Computed values

1. F2 on the fully Si–CH3 terminated Si(111) surface, coverage 0.87 per nm², reacted: split into CH3F (with CH3 from the surface, unbound) and F (on Si), 1 F-F bond opened: rev-vdW-DF2//r2SCAN+rVV10 (remark: not checked against measurements) reactive adsorption energy from the gas (negative if exothermic) -5.85 eV
2. Ga-doped wurtzite ZnO with Ga on 8.33% of cation sites and charge-compensating vacancies on 4.17% of cation sites, cell relaxed to zero stress, single Zn42Ga4O48 SQS, all units switched together via the layered hexagonal phase: r2SCAN+rVV10 (remark: not checked against measurements) switching barrier 81.3 meV per formula unit, energy of the reversed state relative to the start, with the dopants left in place 1.1 meV per formula unit
3. amorphous MgAl2O4, one Ar atom, at one cell's bottleneck, in a ring of 3 Al, 3 Mg and 6 O atoms, centred 1.5 Å from the nearest atom of the undisturbed glass, closest contact Ar to Mg 2.57 Å: r2SCAN+rVV10 (remark: not checked against measurements; a learned potential made the glass; bonds of the glass change) barrier to permeation (highest point of the easiest path through the glass, relative to the free gas) 4.15 eV, barrier to diffusion (highest point of the easiest path through the glass, relative to the lowest site) 2.76 eV, zero-point correction to the barrier to permeation 0.02 eV
4. bulk BP (F-43m) in which 1.56% of the boron sites are occupied by carbon (impurity density 6.7×10²⁰ cm⁻³), regularly spaced neutral dopants, constrained to the pristine r2SCAN cell, no SO coupling: r²SCAN (remark: not checked against measurements) shift on doping of the lowest level into which the conduction band edge splits -0.096 eV, spectral weight of the lowest level into which the conduction band edge splits 84 %, shift on doping of the second-lowest level into which the conduction band edge splits 0.064 eV, spectral weight of the second-lowest level into which the conduction band edge splits 11 %
5. gaseous GeCl(NH2)3, name: triaminochlorogermane: binary-encounter-Bethe (BEB) theory on G0W0 levels//ωB97X-D3(BJ) (remark: not checked against measurements) electron energy at the peak of the ionization cross section 72 eV
6. HfO2(001) (monoclinic, fluorinated, bridging F: 7.6 nm⁻²), surface Hf atom (bonded to 4 O and 2 F, and to N of the adsorbate; 1.0 Å below the adsorbate-free surface's top heavy atom) beside intact adsorbed pyridine, adsorbed at a surface density of 0.95 × 10¹⁴ per cm²: r2SCAN ΔSCF on r2SCAN+rVV10 geometries (remark: its lab check passed, but had no case like this; one of several forms of this termination; the surface is metastable, as it has a lower form; its calibration, in a metal, may not carry over; less sure for a transition metal in a compound) core-level Hf 4f7/2 binding energy (from the vacuum level of the adsorbate-free surface, calibrated to one measured line) 22.58 eV
7. amorphous In-Ga-Zn oxide (In:Ga:Zn = 3:2:1), In atom (bonded to 5 O; to 6 O without the defect; 2.50 Å from the defect) at an O vacancy (charge 0; the missing O was bonded to 3 In; nearest metals In at 1.9 Å, In at 1.9 Å, In at 2.5 Å, In at 3.0 Å and Ga at 3.4 Å): LAK on r2SCAN geometries (remark: such values missed their lab check, which had only other elements; a learned potential made the glass) quadrupole coupling C_Q of ¹¹⁵In 188 MHz
8. single-layer MoS2 with 1 of every 16 top-layer S atoms removed, etch step CH3F(g) → CH3 (near the surface, with no covalent bond to it) + F (on 2 Mo) (CH3F breaking its C-F bond), cell area 1.40 nm²: HSE06-D3(BJ)//r2SCAN+rVV10 (remark: not checked against measurements) activation barrier (from the adsorbed state) 1.27 eV, transition-state energy (relative to the separated reactants) 1.03 eV, reverse barrier 0.65 eV, overall barrier (largest rise from any state to a later one) 1.27 eV
9. HCOOH* → HCOO* + H* on Mo(110), 1.1 C6H5CH3 per nm² precoverage, supercell area of 1.75 nm²: optB88-vdW//rev-vdW-DF2 (remark: the same calculation in rev-vdW-DF2 missed its lab check on clean surfaces' barriers) activation barrier from the adsorbed reactant 0.61 eV, reverse activation barrier from the separately adsorbed products 1.79 eV
10. Ti2N (P42/mnm), vanadium diffusion by exchange with a vacancy, substitutional on the Ti site, paired with V_Ti: r²SCAN magnetic moment of V (at the transition state) 1.58 μB, relaxation volume (at the transition state) -2.4 Å³, shortest V-N distance (at the transition state) 1.94 Å, shortest V-Ti distance (at the transition state) 2.52 Å
11. N on C's site near the interface of nitrided SiO2 on the polar faces of 4H-SiC, 6.4 Å inside 4H-SiC at interface 1 with nitrided SiO2 (Si face, (0001)): HISS (remark: one site in one model; shallow levels aren't counted) stable charge across the gap of 4H-SiC 1 e
12. SiH2Cl2* scission to SiH2Cl* + Cl* on Si-terminated NbSi2 (10-12) precovered by 9.1 Cl nm⁻², supercell area of 1.53 nm²: RPBE//rev-vdW-DF2 (remark: the surface itself rearranges; the layer rearranges into a lower form than its reference; an adsorbed state may be short-lived; it may split as it lands; the layer has a lower arrangement that the search missed; counts from the reactant's rearranged layer; the top may be too high, as its layer is in a higher form than the reactant's; the search may have missed a lower arrangement of the layer; may include a further rebuilding of the surface; only an estimate, as no saddle converged; the reactant is unbound in this method, so this means little) activation barrier from the adsorbed reactant 2.96 eV
13. Ruddlesden-Popper Sr5Ti4O13 with 4 Ca for Sr in 2 formula units, lowest arrangement found, stress-free, space group C2221, the ideal Ruddlesden-Popper cell's axes a ≤ b: PBEsol on r2SCAN+rVV10 geometries (remark: this method missed its lab check) optical permittivity along a 5.89, optical permittivity along b 5.89, optical permittivity along c 5.69
14. zinc-blende GaP (F-43m), hydrogen in an interstitial position, charge state -1: r2SCAN + T-matrix (remark: not checked against measurements; the defect's scattering is probably a little low; a charged defect's resonance can depend on the cell's size) lowest resonant phonon-scattering frequency (sharp or broad, from the scattering phase shifts) 1.9 THz
15. the reaction SiI4* → SiI3* + I* on Mo/Si-terminated tetragonal MoSi2(110): optB88-vdW//rev-vdW-DF2 (remark: the same calculation in rev-vdW-DF2 missed its lab check; the barrier may be too low, as DFT didn't follow the whole path) activation barrier from the adsorbed reactant 0.28 eV, energy of the transition state relative to the gas-phase reactant -2.95 eV
16. ZrSiO4 (I41/amd), Re on Zr's site: DD-RSH-CAM (remark: spin-orbit coupling matters here, and is left out; less sure for a partly filled d or f shell; a charge may not be stable; the carriers may be the host's own) transition level above valence band (-2/-3) 7.24 eV, transition level below conduction band (-2/-3) 0.76 eV